{"compound": "Pd5Al3", "space_group": "Cmmm", "method": "r²SCAN+rVV10", "density of states within about 0.2 eV of the Fermi energy [states/eV per atom]": 0.333}
{"compound": "Co3Cu3Bi2", "space_group": "Amm2", "system": "cell parameters taken from Co3Cu3Sn2", "method": "vdW-DF2", "density of states within about 0.2 eV of the Fermi energy [states/eV per atom]": 0.911, "spin polarisation of the electronic states near the Fermi level [%]": -41.10, "maximum local spin moment [Bohr magnetons]": 1.000}
{"compound": "Zr2PtIr3Si4", "space_group": "P-4m2", "method": "vdW-DF2", "density of states within about 0.2 eV of the Fermi energy [states/eV per atom]": 0.461}
{"compound": "Ru9Al", "space_group": "P-6m2", "system": "cell parameters taken from Ru9Co", "method": "DFT-PBEsol", "density of states within about 0.2 eV of the Fermi energy [states/eV per atom]": 0.748}
{"compound": "SmMn2Ga2", "space_group": "I4/mmm", "method": "hybrid DFT (HSE06)", "remark": "not the ground state", "density of states within about 0.2 eV of the Fermi energy [states/eV per atom]": 0.473, "spin polarisation of the electronic states near the Fermi level [%]": -0.32, "maximum local spin moment [Bohr magnetons]": 4.998}
{"compound": "Cu6Pd2BiSb", "space_group": "P-6m2", "method": "BLYP", "remark": "doubtful", "density of states within about 0.2 eV of the Fermi energy [states/eV per atom]": 0.310}
{"compound": "Pt3Ag7", "space_group": "C2/m", "system": "biaxially strained by +1.5% in the (001) plane", "method": "DFT (r2SCAN)", "density of states within about 0.2 eV of the Fermi energy [states/eV per atom]": 0.304, "energy relative to the unstrained structure [meV/atom]": 3.900, "mean in-plane normal stress in the tension-positive convention [GPa]": 2.584}
{"compound": "Al5N2P2Bi", "space_group": "I-4m2", "method": "DFT (r2SCAN)", "remark": "doubtful", "density of states within about 0.2 eV of the Fermi energy [states/eV per atom]": 0.247}